Within r2SCAN, the point defect In_C in hafnium monocarbide (HfC) (Fm-3m) (remark: not checked against measurements) is found to have an In impurity formation energy, referenced to bulk In and diamond of 6.83 eV.
Within r2SCAN, polar orthorhombic ZrO2 (space group 29) with cation-site Er at 6.25% and compensating O vacancies on 1.56% of the O sublattice ((111) film at -2% biaxial strain, one quasi-random Zr30Er2O63 cell, lowest unconstrained path found for polarization reversal in 32 formula units) (remark: not checked against measurements) is found to have a transition-state energy for polarization switching, relative to the initial polar state of 22.8 meV per formula unit.
Within r²SCAN+rVV10, a Si atom (in SiH; bonded to H, and to 3 Ir of the surface) of the adsorbed product of the step SiH3* → SiH2* + H* (earlier: SiH4 dissociates at its bond to H) on bare Ir(111) slab (coverage 0.98 per nm²) (remark: one H had left the Si atom beforehand, which the equation doesn't show; the product may have lower forms) is found to have an internuclear distance of the silicon-hydrogen bond of 1.48 angstrom, a minimum adsorbate–substrate bond length d(Si–Ir) of 2.30 angstrom, a max. Si-Ir bond length (adsorbate-substrate) of 2.34 angstrom and a vertical distance above the highest heavy atom of the adsorbate-free surface of 1.8 angstrom.
Those unreacted Ge-H bonds that were held in place (2 per cell) around the step Si-H* + MoO2Cl2 → Si-MoO2Cl* + HCl on H-terminated Si0.5Ge0.5(100)-(2×1) (one H per dimer atom) (1.2 nm² cell) was studied in finite-field PBEsol (remark: not checked against measurements; one random arrangement of the alloy; each bond is taken as a local mode), where its summed IR stretch intensity (before the step, E ⊥ surface) equals 53 km/mol.
Within r2SCAN, C_N-O_N in zinc blende boron nitride (charge 0, Cs symmetry, atom: the defect's O, with 4 B as neighbours) is found to have a largest principal self-force constant with all other atoms frozen of 24.5 eV/Å², a middle eigenvalue of the on-site force-constant matrix with all other atoms held fixed of 23.3 eV/Å² and a smallest eigenvalue of the on-site force-constant matrix with all other atoms held fixed of 20.3 eV/Å².
Within DD-PBE0 on HSE06 geometries, Mn_Ga-Si_Ga in gallium(III) nitride (GaN) (charge +1, spin 2, about Cs symmetry, nucleus: Ga with 4 N at 1.94 to 1.98 Å, 3.19 Å from the atom with the most spin) (remark: the isotropic part lacks core polarization) is found to have an isotropic hf interaction constant a of ⁶⁹Ga of 12.9 MHz and an axial hyperfine coupling constant b of ⁶⁹Ga (with A∥ = a + 2b) of 0.68 MHz.
Within r²SCAN ΔSCF on r²SCAN+rVV10 geometries, an O atom (in CO; bonded to C) of the adsorbed product of the step Ni(CO)4 → Ni(CO)3* + CO* on bare Rh(111) slab (coverage 1.01 per nm²) (remark: not checked against measurements; the product may have lower forms) is found to have an O 1s BE shift (after adding the work function of the surface without adsorbates, reference: O attached to C in Ni(CO)4 vapor) of -4.84 eV, an O 1s BE shift, initial-state part (adsorbate-free surface WF added, reference: O bonded to C in gas-phase Ni(CO)4) of -1.36 eV and an O 1s BE shift due to final-state effects, referenced to O bound to C in Ni(CO)4 vapor (WF of the adsorbate-free surface added to the BE) of -3.48 eV.
An O atom (bonded to 2 In and 1 Ga at 1.91 to 2.13 Å) in amorphous 4:1:1 indium-gallium-zinc oxide (defect-free, quenched sample 5) was studied in LAK on r²SCAN geometries (remark: such values missed their lab check; a learned potential made the glass), where its ¹⁷O quadrupolar coupling constant C_Q equals 4.88 MHz.
a cluster of 5 palladium atoms on an octahedrally coordinated (1T) PtSe2 monolayer was studied in r²SCAN+rVV10 (remark: this method missed its lab check; reactions weren't searched for, so a lower one may exist), where its energy of a surface-bond-breaking form relative to the ground-state intact form equals -1.92 eV.
The ligand transfer F* + BCl3 → Cl* + BFCl2, which hands Cl to a top Zr atom (originally bonded to 5 F and 3 O; already with 1 Cl in place of as many F) on fluorinated m-ZrO2(-111) with 18.0 F/nm² (1.33 nm² cell) was studied in rev-vdW-DF2//r²SCAN+rVV10 (remark: not checked against measurements; a surface atom is also pulled from its site; the product has a lower form; the starting surface has a lower form; the surface is metastable, as it has a lower form), where its E_rxn, isolated reactants to isolated products equals 0.08 eV and its E_des(product) equals 0.25 eV.
Within RPBE//rev-vdW-DF2, the splitting of surface-bound SiClOCH3 into surface-bound CH3O and SiCl on the Si-terminated (210) face of HfSi (b shortest, a longest) is found to have a forward activation barrier from the adsorbed reactant of 0.28 eV.
A surface Zn atom (bonded to 4 O; 1.3 Å below the adsorbate-free surface's top heavy atom; one of 3 alike) beside reacted ZnEt2 (split into C2H5Zn (on O) and C2H5 (on Zn)) on ZnO(0001) (wurtzite, hydroxylated, 5.6 bridging OH/nm²) (coverage 0.92 per nm²) was studied in HSE06 ΔSCF on r²SCAN+rVV10 geometries (remark: its lab check passed, but had no case like this; the slab has an unscreened polarization field; the slab's own field lowers the top's lines by roughly 0.2 eV against the substrate's; its calibration, in a metal, may not carry over; other products may be lower), where its Zn 2p3/2 core-level binding energy (CLBE, from the surface's pre-adsorption vacuum level, aligned to one measured peak) equals 1024.75 eV.